We ran r2SCAN+rVV10 on the (010) surface of Fr4RbBr5 (space group Immm) (10.9 Å film) and found that its surface energy γ is 0.14 J/m².
We ran mBEEF on a (110)-oriented W3V surface (space group Fm-3m, no. 225) (6.6 Å thick film) (remark: doubtful: it includes the strain energy of another functional's geometry) and found that its surface energy γ is 3.50 J/m².
When the (11-20) surface of CrIr2Pd (space group R-3m) (6.7 Å film) is calculated with PET-OMat-S (machine-learned potential), the surface energy γ is 2.39 J/m².
When a (110)-oriented NiRhMo2 surface (space group Pmmm, no. 47) (4.4 Å thick film) is calculated with PET-OMat-S (machine-learned potential), the surface energy γ is 2.21 J/m².
We ran PBEsol on the (11-20) surface of SrHOI (space group P63mc) (4.2 Å film) and found that its surface energy γ is 0.32 J/m².
When a (010)-oriented Au4GeBi2 surface (space group P2_1/m, no. 11) (9.2 Å thick film) is calculated with WC (remark: doubtful: it includes the strain energy of another functional's geometry), the surface energy γ is 0.86 J/m².
When the (010) surface of RuCoCu2Al5 (space group Imm2) (18.5 Å film) is calculated with PBEsol, the surface energy γ is 1.34 J/m².
When the (10-11) surface of Y4SeS2 (space group R-3m) (13.3 Å film) is calculated with r2SCAN, the surface energy γ is 1.11 J/m².